Computed values

Cr2O5 (P212121); hybrid DFT (HSE06); calculated band gap 1.74 eV
monoclinic CsCoRhSe3 (P21/m); hybrid DFT (HSE06); calculated band gap 1.77 eV
ScHfIrCu (F-43m); DFT (r2SCAN); calculated band gap 0.00 eV
tetragonal NpCl4 (I41/amd); hybrid DFT (HSE06); calculated band gap 2.60 eV
tetragonal Ba4Ga4Al (P42/n); DFT (r2SCAN); calculated band gap 0.00 eV
tetragonal VMn3Pd12 (P4/mmm); DFT (r2SCAN); calculated band gap 0.00 eV
hexagonal TcOF4; hybrid DFT (HSE06); calculated band gap 3.45 eV
monoclinic Ba5Co4MnO14 (P21); hybrid DFT (HSE06); calculated band gap 1.81 eV
orthorhombic LiH2PO4 (Pna21); GW (G0W0 from r2SCAN); calculated band gap 9.57 eV
Ca6CuIn3 (P21/m); DFT (r2SCAN); calculated band gap 0.00 eV
triclinic C10H13NO5 (P-1); hybrid DFT (HSE06); calculated band gap 5.45 eV
Sr2PtCuN (P4/mmm); DFT (r2SCAN); calculated band gap 0.00 eV
Ta5Se8 (C2/m); DFT (r2SCAN); calculated band gap 0.00 eV
orthorhombic NaCuThSe3 (Cmcm); r2SCAN+rVV10; calculated band gap 1.84 eV
Ca2Ru2Rh3B4 (Fmmm); DFT (r2SCAN); calculated band gap 0.00 eV
Hf2Co2Ga (P4/mbm); DFT (r2SCAN); calculated band gap 0.00 eV
Zr3NbSn2C2 (P3m1); DFT (r2SCAN); calculated band gap 0.00 eV
monoclinic Ag2TiO3 (C2/c); hybrid DFT (HSE06); calculated band gap 2.64 eV
triclinic Pd3Cu2Au6 (P-1); DFT (r2SCAN); calculated band gap 0.00 eV
rhombohedral Ba2Ca2Mg15 (R-3m); DFT (r2SCAN); calculated band gap 0.00 eV
rhombohedral HfSnS2 (R-3m); hybrid DFT (HSE06); calculated band gap 0.00 eV
CsLiNpO3 (Cmcm); DFT (r2SCAN); calculated band gap 1.10 eV
rhombohedral CsBiSeS (R3m); hybrid DFT (HSE06); calculated band gap 1.83 eV
orthorhombic USeS (Pnma); hybrid DFT (HSE06); calculated band gap 0.54 eV